First-principles data

When the gas-phase reaction Ru(EtCp)Me(CO)2 + NH3 → RuMe(NH2)(CO)2 + EtCpH is calculated with transition-state theory on CCSD(T)//PBE0-D3(BJ) (remark: not checked against measurements; the saddle lies below the separated products; the barrier from the reactants' complex may be much higher), the base-10 logarithm of the per-molecule reaction rate in s⁻¹ at 200 °C and p(co-reactant) = 100 Pa is -16.6, the base-10 logarithm of the per-molecule reaction rate in s⁻¹ at 300 °C and p(co-reactant) = 100 Pa is -13.4 and the base-10 logarithm of the per-molecule reaction rate in s⁻¹ at 400 °C and p(co-reactant) = 100 Pa is -11.1. We ran transition-state theory on CCSD(T)//PBE0-D3(BJ) on the gas-phase reaction Se(SiMe3)2 + H2O → Se(SiMe3)(OH) + SiHMe3 (remark: not checked against measurements; the barrier from the reactants' complex may be much higher) and found that its base-10 logarithm of the per-molecule reaction rate in s⁻¹ at 200 °C and p(co-reactant) = 100 Pa is -41.1, its base-10 logarithm of the per-molecule reaction rate in s⁻¹ at 300 °C and p(co-reactant) = 100 Pa is -33.4 and its base-10 logarithm of the per-molecule reaction rate in s⁻¹ at 400 °C and p(co-reactant) = 100 Pa is -27.9. We ran transition-state theory on ωB97M(2)//PBE0-D3(BJ) on the gas-phase reaction Mo(NtBu)2(StBu)2 + H2 → Mo(NtBu)2H(StBu) + tBuSH (remark: not checked against measurements) and found that its base-10 logarithm of the per-molecule reaction rate in s⁻¹ at 200 °C and p(co-reactant) = 100 Pa is -10.8, its base-10 logarithm of the per-molecule reaction rate in s⁻¹ at 300 °C and p(co-reactant) = 100 Pa is -8.2 and its base-10 logarithm of the per-molecule reaction rate in s⁻¹ at 400 °C and p(co-reactant) = 100 Pa is -6.4. When the gas-phase reaction SiHMe3 + H2O → SiMe3(OH) + H2 is calculated with transition-state theory on CCSD(T)//PBE0-D3(BJ) (remark: not checked against measurements; the barrier from the reactants' complex may be much higher), the base-10 logarithm of the per-molecule reaction rate in s⁻¹ at 200 °C and p(co-reactant) = 100 Pa is -15.4, the base-10 logarithm of the per-molecule reaction rate in s⁻¹ at 300 °C and p(co-reactant) = 100 Pa is -12.2 and the base-10 logarithm of the per-molecule reaction rate in s⁻¹ at 400 °C and p(co-reactant) = 100 Pa is -10.0. When the gas-phase reaction TeMe2 + H2O → TeMe(OH) + CH4 is calculated with transition-state theory on ωB97M-V//PBE0-D3(BJ) (remark: not checked against measurements; the barrier from the reactants' complex may be much higher), the base-10 logarithm of the per-molecule reaction rate in s⁻¹ at 200 °C and p(co-reactant) = 100 Pa is -25.6, the base-10 logarithm of the per-molecule reaction rate in s⁻¹ at 300 °C and p(co-reactant) = 100 Pa is -20.6 and the base-10 logarithm of the per-molecule reaction rate in s⁻¹ at 400 °C and p(co-reactant) = 100 Pa is -17.1. When the gas-phase reaction Sr(C5Me5)2 + NH3 → Sr(C5Me5)(NH2) + C5Me5H is calculated with transition-state theory on r2SCAN-D4//PBE0-D3(BJ) (remark: not checked against measurements; the saddle lies below the separated products; the barrier from the reactants' complex may be much higher), the base-10 logarithm of the per-molecule reaction rate in s⁻¹ at 200 °C and p(co-reactant) = 100 Pa is -4.3, the base-10 logarithm of the per-molecule reaction rate in s⁻¹ at 300 °C and p(co-reactant) = 100 Pa is -2.0 and the base-10 logarithm of the per-molecule reaction rate in s⁻¹ at 400 °C and p(co-reactant) = 100 Pa is -1.3. We ran transition-state theory on ωB97M(2)//PBE0-D3(BJ) on the gas-phase reaction Ga(acac)3 + H2O → Ga(OH)(acac)2 + Hacac (acac: acetylacetonato) (remark: not checked against measurements; a lower saddle may have been missed; the barrier from the reactants' complex may be much higher) and found that its base-10 logarithm of the per-molecule reaction rate in s⁻¹ at 200 °C and p(co-reactant) = 100 Pa is -7.1, its base-10 logarithm of the per-molecule reaction rate in s⁻¹ at 300 °C and p(co-reactant) = 100 Pa is -5.5 and its base-10 logarithm of the per-molecule reaction rate in s⁻¹ at 400 °C and p(co-reactant) = 100 Pa is -4.3. When the gas-phase reaction AsCl3 + HF → AsFCl2 + HCl is calculated with transition-state theory on ωB97M(2)//PBE0-D3(BJ) (remark: not checked against measurements; the barrier from the reactants' complex may be much higher), the base-10 logarithm of the per-molecule reaction rate in s⁻¹ at 200 °C and p(co-reactant) = 100 Pa is -8.8, the base-10 logarithm of the per-molecule reaction rate in s⁻¹ at 300 °C and p(co-reactant) = 100 Pa is -6.7 and the base-10 logarithm of the per-molecule reaction rate in s⁻¹ at 400 °C and p(co-reactant) = 100 Pa is -5.2. We ran transition-state theory on ωB97M-V//PBE0-D3(BJ) on the gas-phase reaction Y(OMe)3 + H2O → Y(OH)(OMe)2 + MeOH (remark: not checked against measurements; the saddle lies below the separated products; the reactants first form a complex; the barrier from the reactants' complex may be much higher) and found that its base-10 logarithm of the per-molecule reaction rate in s⁻¹ at 200 °C and p(co-reactant) = 100 Pa is 6.8. When the gas-phase reaction RhCp(chd) + NH3 → Rh(NH2)(chd) + CpH (chd: 1,3-cyclohexadiene) is calculated with transition-state theory on CCSD(T)//ωB97M-V (remark: not checked against measurements; the saddle lies below the separated products; the barrier from the reactants' complex may be much higher), the base-10 logarithm of the per-molecule reaction rate in s⁻¹ at 200 °C and p(co-reactant) = 100 Pa is -16.7, the base-10 logarithm of the per-molecule reaction rate in s⁻¹ at 300 °C and p(co-reactant) = 100 Pa is -13.4 and the base-10 logarithm of the per-molecule reaction rate in s⁻¹ at 400 °C and p(co-reactant) = 100 Pa is -11.1. We ran transition-state theory on PBE0-D3(BJ) on the gas-phase reaction Co(acac)(cod) + H2 → CoH(cod) + Hacac (acac: acetylacetonato, cod: 1,5-cyclooctadiene) (remark: not checked against measurements; the saddle lies below the separated products; a ground state's spin is unsure; oxidative addition wasn't searched) and found that its base-10 logarithm of the per-molecule reaction rate in s⁻¹ at 200 °C and p(co-reactant) = 100 Pa is -7.9, its base-10 logarithm of the per-molecule reaction rate in s⁻¹ at 300 °C and p(co-reactant) = 100 Pa is -5.1 and its base-10 logarithm of the per-molecule reaction rate in s⁻¹ at 400 °C and p(co-reactant) = 100 Pa is -3.8. We ran transition-state theory on ωB97M(2)//PBE0-D3(BJ) on the gas-phase reaction SiMe2(OMe)2 + HF → SiMeF(OMe)2 + CH4 (remark: not checked against measurements; the barrier from the reactants' complex may be much higher) and found that its base-10 logarithm of the per-molecule reaction rate in s⁻¹ at 200 °C and p(co-reactant) = 100 Pa is -12.9, its base-10 logarithm of the per-molecule reaction rate in s⁻¹ at 300 °C and p(co-reactant) = 100 Pa is -10.3 and its base-10 logarithm of the per-molecule reaction rate in s⁻¹ at 400 °C and p(co-reactant) = 100 Pa is -8.4. When the gas-phase reaction GaI3 + H2O → GaI2(OH) + HI is calculated with transition-state theory on PBE0-D3(BJ) (remark: not checked against measurements; the saddle lies below the separated products; the barrier from the reactants' complex may be much higher), the base-10 logarithm of the per-molecule reaction rate in s⁻¹ at 200 °C and p(co-reactant) = 100 Pa is -3.1, the base-10 logarithm of the per-molecule reaction rate in s⁻¹ at 300 °C and p(co-reactant) = 100 Pa is -1.9 and the base-10 logarithm of the per-molecule reaction rate in s⁻¹ at 400 °C and p(co-reactant) = 100 Pa is -1.1. When the gas-phase reaction Si3H8 + NH3 → SiH2(SiH3)(NH2) + SiH4 is calculated with transition-state theory on PBE0-D3(BJ) (remark: not checked against measurements; the barrier from the reactants' complex may be much higher), the base-10 logarithm of the per-molecule reaction rate in s⁻¹ at 200 °C and p(co-reactant) = 100 Pa is -12.9, the base-10 logarithm of the per-molecule reaction rate in s⁻¹ at 300 °C and p(co-reactant) = 100 Pa is -10.1 and the base-10 logarithm of the per-molecule reaction rate in s⁻¹ at 400 °C and p(co-reactant) = 100 Pa is -8.2. When the gas-phase reaction Rh(MeCp)(C2H4)2 + H2 → RhH(C2H4)2 + MeCpH is calculated with transition-state theory on ωB97M(2)//PBE0-D3(BJ) (remark: not checked against measurements; the saddle lies below the separated products; far from the other functionals; oxidative addition wasn't searched), the base-10 logarithm of the per-molecule reaction rate in s⁻¹ at 200 °C and p(co-reactant) = 100 Pa is -16.3, the base-10 logarithm of the per-molecule reaction rate in s⁻¹ at 300 °C and p(co-reactant) = 100 Pa is -12.8 and the base-10 logarithm of the per-molecule reaction rate in s⁻¹ at 400 °C and p(co-reactant) = 100 Pa is -10.3. When the gas-phase reaction Ti(NMe2)4 + H2 → TiH(NMe2)3 + HNMe2 is calculated with transition-state theory on ωB97M-V//PBE0-D3(BJ) (remark: not checked against measurements), the base-10 logarithm of the per-molecule reaction rate in s⁻¹ at 200 °C and p(co-reactant) = 100 Pa is -9.7, the base-10 logarithm of the per-molecule reaction rate in s⁻¹ at 300 °C and p(co-reactant) = 100 Pa is -7.4 and the base-10 logarithm of the per-molecule reaction rate in s⁻¹ at 400 °C and p(co-reactant) = 100 Pa is -5.8. When the gas-phase reaction AsMe3 + HF → AsMe2F + CH4 is calculated with transition-state theory on ωB97M(2)//PBE0-D3(BJ) (remark: not checked against measurements; the barrier from the reactants' complex may be much higher), the base-10 logarithm of the per-molecule reaction rate in s⁻¹ at 200 °C and p(co-reactant) = 100 Pa is -19.3, the base-10 logarithm of the per-molecule reaction rate in s⁻¹ at 300 °C and p(co-reactant) = 100 Pa is -15.4 and the base-10 logarithm of the per-molecule reaction rate in s⁻¹ at 400 °C and p(co-reactant) = 100 Pa is -12.6. When the gas-phase reaction Sn(iPr)(NMe2)3 + NH3 → Sn(NH2)(NMe2)3 + C3H8 is calculated with transition-state theory on ωB97M-V//PBE0-D3(BJ) (remark: not checked against measurements; the barrier from the reactants' complex may be much higher), the base-10 logarithm of the per-molecule reaction rate in s⁻¹ at 200 °C and p(co-reactant) = 100 Pa is -16.7, the base-10 logarithm of the per-molecule reaction rate in s⁻¹ at 300 °C and p(co-reactant) = 100 Pa is -13.3 and the base-10 logarithm of the per-molecule reaction rate in s⁻¹ at 400 °C and p(co-reactant) = 100 Pa is -10.9. We ran transition-state theory on ωB97M-V//PBE0-D3(BJ) on the gas-phase reaction Ta(NtBu)(NEt2)3 + HF → Ta(NtBu)F(NEt2)2 + HNEt2 (remark: not checked against measurements; the reactants first form a complex; the barrier from the reactants' complex may be much higher) and found that its base-10 logarithm of the per-molecule reaction rate in s⁻¹ at 200 °C and p(co-reactant) = 100 Pa is 5.4, its base-10 logarithm of the per-molecule reaction rate in s⁻¹ at 300 °C and p(co-reactant) = 100 Pa is 4.8 and its base-10 logarithm of the per-molecule reaction rate in s⁻¹ at 400 °C and p(co-reactant) = 100 Pa is 4.4. When the gas-phase reaction SiH2(NMe2)2 + HF → SiHF(NMe2)2 + H2 is calculated with transition-state theory on CCSD(T)//PBE0-D3(BJ) (remark: not checked against measurements; the barrier from the reactants' complex may be much higher), the base-10 logarithm of the per-molecule reaction rate in s⁻¹ at 200 °C and p(co-reactant) = 100 Pa is -9.7, the base-10 logarithm of the per-molecule reaction rate in s⁻¹ at 300 °C and p(co-reactant) = 100 Pa is -7.7 and the base-10 logarithm of the per-molecule reaction rate in s⁻¹ at 400 °C and p(co-reactant) = 100 Pa is -6.2. When the gas-phase reaction Co(MeCp)2 + H2 → Co(MeCp)H + MeCpH is calculated with transition-state theory on CCSD(T)//PBE0-D3(BJ) (remark: not checked against measurements; the saddle lies below the separated products; a ground state's spin is unsure; a large T1 diagnostic; the products need a change of spin; oxidative addition wasn't searched), the base-10 logarithm of the per-molecule reaction rate in s⁻¹ at 200 °C and p(co-reactant) = 100 Pa is -13.7, the base-10 logarithm of the per-molecule reaction rate in s⁻¹ at 300 °C and p(co-reactant) = 100 Pa is -10.6 and the base-10 logarithm of the per-molecule reaction rate in s⁻¹ at 400 °C and p(co-reactant) = 100 Pa is -8.4. When the gas-phase reaction RhF3 + H2 → RhHF2 + HF is calculated with transition-state theory on CCSD(T)//PBE0-D3(BJ) (remark: not checked against measurements; the program warned about an electronic state; oxidative addition wasn't searched), the base-10 logarithm of the per-molecule reaction rate in s⁻¹ at 200 °C and p(co-reactant) = 100 Pa is 6.4, the base-10 logarithm of the per-molecule reaction rate in s⁻¹ at 300 °C and p(co-reactant) = 100 Pa is 6.0 and the base-10 logarithm of the per-molecule reaction rate in s⁻¹ at 400 °C and p(co-reactant) = 100 Pa is 5.7. When the gas-phase reaction Rh(EtCp)(cod) + NH3 → Rh(NH2)(cod) + EtCpH (cod: 1,5-cyclooctadiene) is calculated with transition-state theory on r2SCAN-D4//PBE0-D3(BJ) (remark: not checked against measurements; the saddle lies below the separated products; the barrier from the reactants' complex may be much higher), the base-10 logarithm of the per-molecule reaction rate in s⁻¹ at 200 °C and p(co-reactant) = 100 Pa is -12.6, the base-10 logarithm of the per-molecule reaction rate in s⁻¹ at 300 °C and p(co-reactant) = 100 Pa is -9.4 and the base-10 logarithm of the per-molecule reaction rate in s⁻¹ at 400 °C and p(co-reactant) = 100 Pa is -7.6. We ran transition-state theory on ωB97M-V//PBE0-D3(BJ) on the gas-phase reaction As(OtBu)3 + NH3 → As(NH2)(OtBu)2 + tBuOH (remark: not checked against measurements; the barrier from the reactants' complex may be much higher) and found that its base-10 logarithm of the per-molecule reaction rate in s⁻¹ at 200 °C and p(co-reactant) = 100 Pa is -15.4, its base-10 logarithm of the per-molecule reaction rate in s⁻¹ at 300 °C and p(co-reactant) = 100 Pa is -12.4 and its base-10 logarithm of the per-molecule reaction rate in s⁻¹ at 400 °C and p(co-reactant) = 100 Pa is -10.2. We ran transition-state theory on ωB97M(2)//PBE0-D3(BJ) on the gas-phase reaction WBr4 + SiH4 → WHBr3 + SiH3Br (remark: not checked against measurements; oxidative addition wasn't searched) and found that its base-10 logarithm of the per-molecule reaction rate in s⁻¹ at 200 °C and p(co-reactant) = 100 Pa is -5.5, its base-10 logarithm of the per-molecule reaction rate in s⁻¹ at 300 °C and p(co-reactant) = 100 Pa is -3.9 and its base-10 logarithm of the per-molecule reaction rate in s⁻¹ at 400 °C and p(co-reactant) = 100 Pa is -2.8. When the gas-phase reaction NiCp2 + NH3 → NiCp(NH2) + CpH is calculated with transition-state theory on PBE0-D3(BJ) (remark: not checked against measurements; the barrier from the reactants' complex may be much higher), the base-10 logarithm of the per-molecule reaction rate in s⁻¹ at 200 °C and p(co-reactant) = 100 Pa is -10.5, the base-10 logarithm of the per-molecule reaction rate in s⁻¹ at 300 °C and p(co-reactant) = 100 Pa is -8.0 and the base-10 logarithm of the per-molecule reaction rate in s⁻¹ at 400 °C and p(co-reactant) = 100 Pa is -6.3. When the gas-phase reaction Si(NMe2)4 + NH3 → Si(NH2)(NMe2)3 + HNMe2 is calculated with transition-state theory on r2SCAN-D4//PBE0-D3(BJ) (remark: not checked against measurements; the barrier from the reactants' complex may be much higher), the base-10 logarithm of the per-molecule reaction rate in s⁻¹ at 200 °C and p(co-reactant) = 100 Pa is -13.9, the base-10 logarithm of the per-molecule reaction rate in s⁻¹ at 300 °C and p(co-reactant) = 100 Pa is -11.1 and the base-10 logarithm of the per-molecule reaction rate in s⁻¹ at 400 °C and p(co-reactant) = 100 Pa is -9.1. We ran transition-state theory on ωB97M-V//PBE0-D3(BJ) on the gas-phase reaction PMe3 + NH3 → PMe2(NH2) + CH4 (remark: not checked against measurements; the barrier from the reactants' complex may be much higher) and found that its base-10 logarithm of the per-molecule reaction rate in s⁻¹ at 200 °C and p(co-reactant) = 100 Pa is -28.4, its base-10 logarithm of the per-molecule reaction rate in s⁻¹ at 300 °C and p(co-reactant) = 100 Pa is -22.9 and its base-10 logarithm of the per-molecule reaction rate in s⁻¹ at 400 °C and p(co-reactant) = 100 Pa is -18.9. We ran transition-state theory on ωB97M-V//PBE0-D3(BJ) on the gas-phase reaction Ti(OMe)4 + SiH4 → TiH(OMe)3 + SiH3(OMe) (remark: not checked against measurements; the saddle lies below the separated products; a lower saddle may have been missed) and found that its base-10 logarithm of the per-molecule reaction rate in s⁻¹ at 200 °C and p(co-reactant) = 100 Pa is -4.0, its base-10 logarithm of the per-molecule reaction rate in s⁻¹ at 300 °C and p(co-reactant) = 100 Pa is -2.9 and its base-10 logarithm of the per-molecule reaction rate in s⁻¹ at 400 °C and p(co-reactant) = 100 Pa is -2.2. We ran transition-state theory on r2SCAN-D4//PBE0-D3(BJ) on the gas-phase reaction Ru(MeCp)(dmpd) + NH3 → Ru(dmpd)(NH2) + MeCpH (dmpd: 2,4-dimethylpentadienyl) (remark: not checked against measurements; the saddle lies below the separated products; the barrier from the reactants' complex may be much higher) and found that its base-10 logarithm of the per-molecule reaction rate in s⁻¹ at 200 °C and p(co-reactant) = 100 Pa is -15.8, its base-10 logarithm of the per-molecule reaction rate in s⁻¹ at 300 °C and p(co-reactant) = 100 Pa is -12.7 and its base-10 logarithm of the per-molecule reaction rate in s⁻¹ at 400 °C and p(co-reactant) = 100 Pa is -10.6. When the gas-phase reaction SiH4 + HF → SiH3F + H2 is calculated with transition-state theory on CCSD(T)//PBE0-D3(BJ) (remark: not checked against measurements; the barrier from the reactants' complex may be much higher), the base-10 logarithm of the per-molecule reaction rate in s⁻¹ at 200 °C and p(co-reactant) = 100 Pa is -11.5, the base-10 logarithm of the per-molecule reaction rate in s⁻¹ at 300 °C and p(co-reactant) = 100 Pa is -8.7 and the base-10 logarithm of the per-molecule reaction rate in s⁻¹ at 400 °C and p(co-reactant) = 100 Pa is -6.8. We ran transition-state theory on ωB97M-V//PBE0-D3(BJ) on the gas-phase reaction WOCl4 + NH3 → WOCl3(NH2) + HCl (remark: not checked against measurements; the barrier from the reactants' complex may be much higher) and found that its base-10 logarithm of the per-molecule reaction rate in s⁻¹ at 200 °C and p(co-reactant) = 100 Pa is -4.3, its base-10 logarithm of the per-molecule reaction rate in s⁻¹ at 300 °C and p(co-reactant) = 100 Pa is -3.0 and its base-10 logarithm of the per-molecule reaction rate in s⁻¹ at 400 °C and p(co-reactant) = 100 Pa is -2.1.